[r2SCAN] barium gallium selenide (BaGa2Se4) (space group #66), +1.5% (010) biaxial strain: V/N = 30.0 A^3/atom
[HSE06] CGe13Si2 (space group #156), +2% (0001) biaxial strain: calculated bandgap = 0.00 eV
[PBEsol] intermetallic MgTaOs2 (space group #123): lowest ω_opt(Γ) (< 0 if imaginary) = 112.0 1/cm, R at 589 nm = 51.84 %, refractive index at a wavelength of 589 nm = 4.733, extinction coefficient at 589 nm = 2.538, refractive index at a wavelength of 193 nm = 1.457, extinction coefficient at 193 nm = 2.873
[HSE06] intermetallic Hf2CrMn (space group #225), uniaxial [111] strain of -1%: net spin moment = 0.73 μB per atom
[LDA] C13H6F3I2N (space group #19), at 6 GPa: electron band mass = 2.80 m_0
[r2SCAN] hafnium vanadium oxide (HfVO4) (space group #109), uniaxial [100] strain of +1.5%: calculated bandgap = 0.00 eV
[LAK] NbMoS4 (space group R3m), at 1.5 GPa: density of states N(E) averaged over approximately EF ± 0.2 eV = 0.442 states/eV per atom
[r2SCAN] Zr2Hf2C3N (space group #166), at the lattice parameters of Zr2Ti2C3N: average nearest-neighbor distance ⟨dNN⟩ = 2.228 angstrom, ⟨dNN⟩ (Hf site, 6-fold coordination) = 2.229 angstrom